Calculations on the reaction GaCl3(g) + H* → GaCl2* + HCl(g) (exchange with a surface group; the two bonds swap partners) at a surface Ge atom next to Si on H-passivated Si(001)-(2×1) (surface cell area 2.36 nm²) with r2SCAN+rVV10 yield a R(Ga-Ge) in the transition-state geometry, new bond of 2.54 Å, a R(Cl-H) in the transition-state geometry, new bond of 1.62 Å, a TS bond length of the Ge–H bond that is cleaved of 1.92 Å, a TS bond length of the Ga–Cl bond that is cleaved of 2.38 Å and a minimum possible magnitude of the imaginary frequency at the saddle point of 780 cm^-1.